At the PBEsol level, Si: silicon with 3 B added and 4 Si removed, in charge state −2, structure c2391c shows an E − E_start of -0.53 eV.